First-principles data

| formula | space group | case | theory | remark | total EPC strength λ | mean free path le of conduction electrons at room temperature [nm] |
|---|---|---|---|---|---|---|
| VMoPtNi | Pmmm, No. 47 | - | r2SCAN meta-GGA | - | 0.585 | 4.913 |
| TaNbSi | Fmmm, No. 69 | - | r2SCAN meta-GGA | - | 0.357 | 4.846 |
| B2 RuAl | - | biaxial ε∥ = -0.5%, (110) plane | r2SCAN meta-GGA | - | 0.379 | 9.025 |
| HfNb | P21/m, No. 11 | - | GGA-PBEsol | doubtful | 1.651 | 1.406 |
| ScInZr2C4 | Cmmm, No. 65 | cell parameters taken from ScInZr2N4 | r2SCAN meta-GGA | - | 0.427 | 6.159 |
| HfRh2Zn | Fm-3m, No. 225 | - | GGA-PBEsol | - | 0.101 | 25.42 |
| Sc4NS3 | Cmmm | on the lattice of Sc4BS3 | GGA-PBEsol | - | 0.355 | 5.341 |
| Ta2HfW3 | Cmmm, No. 65 | - | r2SCAN meta-GGA | - | 0.801 | 5.332 |